DFT results

formula, space group, case, theory, remark, result
MoPt2-type VNi₂, -, +0.8% biaxial strain in the (010) plane, MACE-MPA-0 (machine-learned potential), -, strain energy 0.886 meV per atom; direction-averaged in-plane stress σip (positive for tension) 1.490 GPa
tetragonal zircon BVO, -, +1.6% biaxial strain in the (001) plane, PBEsol, -, strain energy 3.977 meV per atom; direction-averaged in-plane stress σip (positive for tension) 2.675 GPa
Li2InBS4, I-4, -, HSE06, -, lowest Γ-point phonon frequency excluding acoustic modes (imaginary reported as negative) 116.7 cm⁻¹
As1 Cu1 Zn1, P6₃mc, +0.8% biaxial strain in the (11-20) plane, r2SCAN, without LO-TO splitting, highest Γ-point phonon frequency 229 cm⁻¹
Ru2 Ta1 Zr1, P4/mmm, -, TM, -, cell volume per atom 16 Å³/atom
Au3 Rb1 Si1, R3m, +0.5% biaxial strain in the (11-20) plane, HISS, -, calculated Eg^dir 0.267 eV; strain energy 0.343 meV per atom; direction-averaged in-plane stress σip (positive for tension) 0.470 GPa
Mo1 Te4 V1, P6̄m2, -1.5% uniaxial strain along [1-100], rVV10, -, largest on-site spin moment 1.032 μ_B; strain energy 1.685 meV per atom; uniaxial stress σ (positive in tension) -1.356 GPa
chalcopyrite zinc silicon nitride, -, -, GLLB-SC, -, hole effective mass mh* harmonically averaged over directions 1.370 mₑ
Ag2 Ti1, P6/mmm, -, HSE06, -, mean density of states in a window of roughly ±0.2 eV centred on EF 0.539 states/eV per atom; Fermi-surface average of vF 6.095 10⁵ m/s
LaCuBN, P4/nmm, -, r2SCAN, -, cell volume per atom 14 Å³/atom
Heusler TiPd₂Sn, -, -, PET-MAD-S 1.6 (machine-learned potential), -, lowest Γ-point phonon frequency excluding acoustic modes (imaginary reported as negative) 61.64 cm⁻¹
Ca2 Ge3 Ru4 Si1 Sr2, I4mm, +1.6% biaxial strain in the (001) plane, HSE06, -, calculated energy band gap 0.0 eV